Simulation summary

| formula | case | functional | remark | result |
|---|---|---|---|---|
| threefold-coordinated Si atom with one dangling bond and three C neighbours, near the interface between SiO₂ and the polar (0001) and (000-1) faces of 4H-SiC (model no. 3) | 0.6 Å into the 4H-SiC from interface 1, the Si face, (0001), of 4H-SiC against SiO2, total charge 0, reaction: Si• + H2 → Si-H + H | r2SCAN meta-GGA | one path at one site in one model; the released atom ends up bonded, not free; the reactants have a lower arrangement; the same calculation in HSE06 missed its lab check | forward activation energy 0.37 eV; ΔE = E_final − E_initial -1.78 eV |
| Si dangling bond with mixed back-bonding (two O, one Si) near SiO₂-covered Si(001), model 2 | 0.9 Å into the amorphous SiO2 from interface 1, total charge 0, reaction: Si• + HCl → Si-Cl + H | RPBE | one path at one site in one model; a route with other bond changes is lower; not checked against measurements | forward activation energy 0.68 eV; backward barrier 0.30 eV |